Calculated properties

formula; symmetry; case; method; result
CuPt-ordered Ga₂PAs; -; uniaxially strained by +1.6% along [0001]; DFT-PBE; wavenumber of the lowest-lying optical phonon at the Brillouin zone centre (negative if imaginary) 70.97 cm^-1
PbCl2-type ytterbium dihydride; -; uniaxially strained by -2% along [100]; DFT-PBEsol; "wavenumber of the lowest-lying optical phonon at the Brillouin zone centre (negative if imaginary) 72.39 cm^-1; average ε∞ 4.862"
CdZnS₂; P3m1; -1% isotropic strain within the (112̄0) plane; DFT-PBEsol; wavenumber of the lowest-lying optical phonon at the Brillouin zone centre (negative if imaginary) 53.86 cm^-1
ZrCl4; P2/c; -; PBE+D3(BJ); "wavenumber of the lowest-lying optical phonon at the Brillouin zone centre (negative if imaginary) 42.67 cm^-1; average ε∞ 3.372; orientationally averaged refractive index in the long-wavelength limit 1.836"
BaAlSiH; P3m1; -2.4% isotropic strain within the (0001) plane; DFT-PBEsol; wavenumber of the lowest-lying optical phonon at the Brillouin zone centre (negative if imaginary) 145.5 cm^-1
2H-tungsten diselenide; -; -; GFN1-xTB (tight binding); wavenumber of the lowest-lying optical phonon at the Brillouin zone centre (negative if imaginary) 23.64 cm^-1
aluminum diboride (AlB₂); P6/mmm; -; DFT-r2SCAN; wavenumber of the lowest-lying optical phonon at the Brillouin zone centre (negative if imaginary) 305.1 cm^-1
lanthanum yttrium oxide (LaYO₃); P3m1; -; DFT-PBE; wavenumber of the lowest-lying optical phonon at the Brillouin zone centre (negative if imaginary) 113.8 cm^-1